r2SCAN+rVV10 gives NdPb₄Sb₄ (P3m1, no. 156) a heat of formation of -0.30 eV per atom.
GGA-PBE gives TaCoSb (F4̄3m, no. 216) a density ρ of 11.30 g cm⁻³, an energy above the lowest-energy combination of other phases of 111 meV per atom, an E_coh per atom of 5.40 eV per atom and an electronic DOS g(E_F) of 1.07 per eV per atom.